{"compound": "hexagonal Sc₂Os₃Si", "space_group": "P6₃/mmc", "method": "r2SCAN", "remark": "the magnetic order is undecided", "highest magnetic moment on any atom [μB]": 0.47, "magnetization [T]": 0.18, "absolute DOS spin polarization at EF [%]": 26, "energy by which FM order is favored over the best competing order [meV per magnetic atom]": 3}
{"compound": "monoclinic PuNbO₅", "space_group": "C2/m", "method": "r2SCAN", "highest magnetic moment on any atom [μB]": 2.61, "magnetization [T]": 0.00, "energy by which FM order is favored over the best competing order [meV per magnetic atom]": -11.2}
{"compound": "cubic Ba₂ScIrO₆", "space_group": "Fm-3m", "method": "r2SCAN", "highest magnetic moment on any atom [μB]": 0.82, "magnetization [T]": 0.17, "absolute DOS spin polarization at EF [%]": 100, "energy by which FM order is favored over the best competing order [meV per magnetic atom]": 39}
{"compound": "NaLaRh2O6", "space_group": "Pmn21", "method": "r2SCAN", "highest magnetic moment on any atom [μB]": 0.49, "magnetization [T]": 0.20, "absolute DOS spin polarization at EF [%]": 100, "energy by which FM order is favored over the best competing order [meV per magnetic atom]": 28}